{"formula": "AlMe3 adsorbed on bare anatase TiO2(001)", "case": "coverage 0.78 per nm², reacted: split into AlCH3 (on O) and 2 × CH3 (on Ti), 2 Al-C bonds opened", "xc": "rev-vdW-DF2//r²SCAN+rVV10", "remark": "not checked against measurements; the real surface's reconstruction is left out; counts from the monomer, though the vapour can be largely dimers; other products may be lower", "ΔE_ads, reactive, from the gas phase (exothermic < 0) [eV]": -3.51}